HfNbZnIn [P4mm, no. 99] by HSE03 -> mean density of states in a window of roughly ±0.2 eV centred on EF 0.426 states/eV per atom, avg. Fermi velocity vF 4.884 10⁵ m/s, polycrystalline shear modulus in the Voigt-Reuss-Hill approximation 60.85 GPa, VRH-averaged elastic modulus E 156.8 GPa, elastic constant C11 216.5 GPa, elastic constant C12 85.43 GPa
Ga₂AlPSb₂ [P3m1, no. 156], uniaxial ε_[1-100] = +1.5%, ε⊥ = 0 by r²SCAN -> mean density of states in a window of roughly ±0.2 eV centred on EF 0.028 states/eV per atom, elastic strain energy 2.004 meV per atom, axial stress under uniaxial loading (tensile positive) 1.611 GPa